With LAK on r²SCAN geometries, we obtain for an O atom (bonded to 4 Zn; 2.98 Å from the defect) (the lower in coupling of 2 such) at interstitial H (charge -1; as a hydroxyl; nearest metals Zn at 2.3 Å, Zn at 2.5 Å, Zn at 2.5 Å, Zn at 2.5 Å and In at 2.8 Å) in amorphous InZnO_x (In/Zn = 1/5) (remark: such values missed their lab check; a learned potential made the glass; it may ionize in a larger cell; metals trap two of the electrons, and in HSE06 such forms are almost never as stable as charge +1; includes a lasting rearrangement of the glass) a ¹⁷O quadrupolar coupling constant C_Q of -2.77 MHz.

With LAK on r²SCAN geometries, we obtain for an O atom (bonded to 2 In and 2 Zn; to 1 In and 2 Zn without the defect; 3.88 Å from the defect) at an O vacancy holding one H (charge +1; as H on metal; the missing O was bonded to 1 In and 3 Zn; nearest metals In at 1.8 Å, Zn at 2.1 Å, Zn at 2.2 Å, Zn at 2.2 Å and In at 3.3 Å) in amorphous In-Zn oxide (In:Zn = 1:3) (remark: such values missed their lab check; a learned potential made the glass) a ¹⁷O quadrupolar coupling constant C_Q of -1.68 MHz.

Calculations on a Si atom (in a molecule with no bond to the surface; bonded to N and 3 C) of intact adsorbed trimethyl(pyrrolidino)silane on hydroxylated α-Al2O3(0001), with 15.3 bridging OH per nm² (coverage 0.73 per nm²) with r²SCAN+rVV10 yield a bonded Si–N distance of 1.75 Å, a smallest bond length d(Si–C) of 1.86 Å, a d_max(Si–C) of 1.88 Å and a height h above the top non-H atom of the adsorbate-free slab of 3.7 Å.

With ωB97M-V/SMD//B3LYP-D4 with no outer waters, we obtain for Co(C6H18N4)(H2O)2²⁺ (aq) (octahedral, quartet, ligand bound by 4 amine N; ligand, in any protonation state: triethylenetetramine) an energy of the highest occupied molecular orbital of -9.016 eV, a LUMO energy (may be a diffuse state) of 0.659 eV, a solvation energy from a continuum solvent model of -768.2 kJ mol⁻¹ and a dipole moment in the center-of-mass frame of 3.02 D.

Calculations on a Ga atom (bonded to 4 O at 1.80 to 1.89 Å) in amorphous GaZnO_x (Ga/Zn = 2/1) (defect-free quenched configuration #6) with DFT-r2SCAN (remark: such values missed their lab check; a learned potential made the glass) yield a NQCC C_Q for Ga-71 of 22.3 MHz and a quadrupole asymmetry parameter η of 0.68.

With r²SCAN ΔSCF on HSE06 geometries, we obtain for an O atom (bonded to 2 In at 2.06 to 2.10 Å and 1 Hf at 2.17 Å; 4.1 Å from the defect's centre; 1.4 Å into the amorphous In2O3 from the interface) at Al on In's site with added H (charge +1; 1.0 Å into the amorphous HfO2 from the interface) in a stack of HfO2 on In2O3 (both amorphous) (remark: atoms' shifts narrowly missed their lab check; one small model of the interface) an E_B(O 1s, with defect) − E_B(O 1s, same atom without defect) of -0.41 eV.

With harmonic transition-state theory on optB88-vdW//rev-vdW-DF2, we obtain for the reaction TiCpCl3* → TiCpCl2* + Cl* on Si-terminated C54-TiSi2(111) precovered with 17.6 Ti per nm² (in-plane cell area 1.36 nm²) (remark: the same calculation in rev-vdW-DF2 missed its lab check on clean surfaces' barriers; may be too fast, as any rise to the separated fragments isn't counted) a log10 of the reactive sticking probability at 300 °C of 0.0.

With DFT-PBEsol, we obtain for the band of the skeletal bend at C bonded to three C and Ru (mixed with the C-C stretch of CH3 bonded to C; the highest in wavenumber of 4 such; one mode per cell) at the reacting site after the step O-H* + Ru(EtCp)(dmpd) → O-Ru(dmpd)* + EtCpH (dmpd = 2,4-dimethylpentadienyl) on hydroxylated (101) face of α-cristobalite SiO2 with 4.9 OH nm⁻² present as single silanols (in-plane cell area of 1.6 nm²) (remark: not checked against measurements; the product may have lower forms; rough, from few k-points) an absolute IR intensity A per cell (E ∥ surface, both directions summed) of 1.0 km/mol.

With DFT-r2SCAN, we obtain for an O atom (of a hydroxyl; neighbours Zn at 1.99 Å (which has 4 O), Ga at 2.01 Å (4 O), Zn at 2.25 Å (4 O); H at 0.992 Å; 0.99 Å from the defect) at interstitial H (charge +1; as a hydroxyl; nearest metals Zn at 2.4 Å, Ga at 2.4 Å, Zn at 2.6 Å, In at 2.7 Å and Ga at 3.3 Å) in amorphous InGaZnO_x (In/Ga/Zn molar ratio 1/1/4) (remark: such values missed their lab check; a learned potential made the glass; includes a lasting rearrangement of the glass; the sign means little, as η is near 1) a ¹⁷O quadrupolar coupling constant C_Q of 4.99 MHz and a quadrupole asymmetry parameter η of 0.91.

Calculations on gaseous RhI3 (name: rhodium triiodide) with binary-encounter-Bethe (BEB) theory on Hartree-Fock orbitals with an ωB97M-V threshold (remark: not checked against measurements; a ground state's spin is unsure) yield a total electron-impact ionization cross section at 10 eV of 0.690 Å², a total electron-impact ionization cross section at 12 eV of 2.72 Å² and a total electron-impact ionization cross section at 15 eV of 6.35 Å².

With PBE0-D3(BJ)/SMD//B3LYP-D4, we obtain for Ge-Ge bond cleavage by HF in the germanium cluster model GeH2(GeH3)-GeH3 in water (explicit solvation by 4 extra waters, 1 molar etchant, direct channel, not via an adduct) (remark: this method missed its lab check; a structure keeps a stray imaginary mode; ωB97M-V's barriers for Ge and SiGe are far above those from measured etch rates) a Gibbs free energy barrier at 25 °C (largest rise from the reactants or any preceding minimum) of 158.8 kJ mol⁻¹ and a log10 k (Eyring, per bond, k in s⁻¹, 25 °C, 1 M etchant) of -15.0.

Calculations on tetragonal Ti2N (#136) (anti-rutile-type structure, in shear on (010) along [001], other stresses relaxed) with DFT-PBEsol yield a shear component of the Cauchy stress at an imposed shear strain of 18.4% of 21.1 GPa, a shear component of the Cauchy stress at an imposed shear strain of 18.8% of 20.9 GPa, a shear component of the Cauchy stress at an imposed shear strain of 19.2% of 19.9 GPa and a shear component of the Cauchy stress at an imposed shear strain of 21% of 19.5 GPa.

Calculations on the Pb impurity on the (110) surface of cubic Mo (#229) (substitutional Pb on a top-layer Mo site at the step foot of unreconstructed vicinal (5 4 -1), 11.5 Å wide terraces, one Pb every 8.1 Å along the [1-11] step direction) with DFT-PBEsol (remark: the guest largely left this site as it relaxed) yield a height h above the ideal (unrelaxed) step edge of -0.82 Å, a lateral offset from the unrelaxed step edge toward the lower terrace of 2.04 Å and a minimum Pb-Mo distance of 2.75 Å.

Calculations on an O atom (in CH3O3S; bonded to S, and to Ga of the surface) of the adsorbed product of the step OH* + MeSO3H → O3SMe* + H2O on hydroxylated β-Ga2O3(010) (5.8 terminal OH/nm², 5.8 bridging OH/nm²) (adsorbate coverage of 0.73 per nm²) with r²SCAN ΔSCF on r²SCAN+rVV10 geometries (remark: not checked against measurements; the product may have lower forms) yield a ΔBE(O 1s) relative to gas-phase MeSO3H (O bonded to S) of -1.11 eV, an initial-state part of the O 1s shift (relative to O bonded to S in gaseous MeSO3H) of 0.49 eV and a final-state (screening) part of the O 1s shift (relative to O bonded to S in gaseous MeSO3H) of -1.60 eV.

Calculations on interstitial W in a-SiOₓ with stoichiometry parameter x = 1.5 (q = +3, ensemble mean over amorphous models, lowest-energy site in each) with DFT-r2SCAN (remark: this method missed its lab check; the glass is a bond-switching model; charge or spin leaves the guest in some cells) yield a shortest W–X distance (X = any atom) of 2.22 Å.

Calculations on a complex of Ga-site Zn and Ga-site Cd (Zn(Ga)–Cd(Ga)) in wurtzite GaN (defect charge -1, electron spin 1/2, point symmetry ~C1) with DFT-HSE06 yield an integrated spin density summed over all Cd sites of 0.04 electrons, an integrated spin density summed over all Ga sites of -0.01 electrons, an integrated spin density summed over all N sites of 0.95 electrons and an integrated spin density summed over all Zn sites of 0.02 electrons.

With r²SCAN-D4/SMD//B3LYP-D4, we obtain for acid attack by aqueous H3O⁺ on the silicon nitride model cluster SiF3-NHSiH3 with hydrolysis of its Si–N bond (1 extra explicit H2O, 1 M etchant, associative mechanism) (remark: this method missed its lab check; with so few waters the barrier may be far off; ωB97M-V's Si-N barriers are far below those from measured etch rates) a Gibbs free energy barrier at 25 °C (largest rise from the reactants or any preceding minimum) of 57.2 kJ mol⁻¹ and a log10 k (Eyring, per bond, k in s⁻¹, 25 °C, 1 M etchant) of 2.8.

Calculations on O3 adsorbed on bare Cu2O(111) (coverage 0.81 per nm², intact) with r²SCAN+rVV10 (remark: the gap nearly closes, so it's sensitive to the cell and method; distant slab atoms move, so it may depend on the cell's size; the surface is metastable, as it has a lower form) yield a q_ads (Bader, net) of -0.85 e, a VL shift upon adsorption of 0.41 eV and an absolute value of the Hirshfeld magnetic moment on the adsorbate of 0.63 μ_B.

With DD-PBE0 on HSE06 geometries, we obtain for Sb on N's site in wurtzite AlN (P63mc) (charge +2, spin 1, about Cs symmetry, nucleus: Al with 3 N at 1.83 to 1.86 Å and 1 Sb at 2.48 Å, 2.48 Å from the atom with the most spin, mean of 2 alike) a ²⁷Al C_Q of 17.2 MHz and a spin density integrated over the atom's Voronoi cell of 0.100 electrons.

Calculations on an O atom (bonded to 4 In; 2.67 Å from the defect) (the lower in shift of 2 such) at an O vacancy holding two H (charge 0; as two H on metals; the missing O was bonded to 3 In and 1 Ga; nearest metals In at 2.1 Å, Ga at 2.2 Å, In at 2.3 Å, In at 2.4 Å and In at 3.3 Å) in amorphous InGaO_x (In/Ga = 3/1) with DFT-r2SCAN (remark: not checked against measurements; a learned potential made the glass; with the core hole its sign may differ) yield an O 1s binding energy shift in the initial-state approximation, relative to the O mean in the pristine film of -0.15 eV and an initial-state ΔBE(O 1s) vs. the same atom without the defect of 0.15 eV.

Calculations on an O atom (bonded to 1 Ga and 2 Zn; 3.00 Å from the defect) at an O vacancy holding two H (charge 0; as two H on metals; the missing O was bonded to 2 Ga and 1 Zn; nearest metals Ga at 1.8 Å, Zn at 2.0 Å, Zn at 3.0 Å, Zn at 3.1 Å and Ga at 3.2 Å) in amorphous GaZnO_x (Ga/Zn = 1/1) with DFT-r2SCAN (remark: such values missed their lab check; a learned potential made the glass; includes a lasting rearrangement of the glass) yield a ¹⁷O quadrupolar coupling constant C_Q of 5.51 MHz and a quadrupole asymmetry parameter η of 0.64.

Calculations on an ordered alloy with Si substituting for 1 of 8 Ge atoms in Ge (#227) (neutral Ge7Si supercell, space group P-43m) with DFT-r2SCAN (remark: good to about 1 Å³) yield a volume difference from the pure host crystal per silicon atom of -3.4 Å^3.

Calculations on a bilayer of BiTeBr (Te-Bi-Br from the bottom) midway between AbC AbC and AbC BcA stacking (site letters run upward through the stack, cations lowercase and anions uppercase) with rev-vdW-DF2 (remark: not checked against measurements; sensitive to the choice of valence shells) yield a relative energy with respect to AbC AbC stacking of 25.17 meV per unit cell and a vertical distance between the nearest atomic planes of adjacent layers of 3.233 Å.

Calculations on bond-breaking attack by aqueous HF, with HCl present, on the Si–O bond of the low-k SiOCH model cluster Si(CH3)(OH)2–OSi(OH)3 (1 M pre-complexed etchant, +3 explicit H2O, associative route) with r²SCAN-D4/SMD//B3LYP-D4 (remark: this method missed its lab check; the change with temperature is unreliable) yield a log10 of the pseudo-first-order Eyring rate constant per bond in s⁻¹ at 80 °C and 1 mol/L preassociated etchant of 5.1.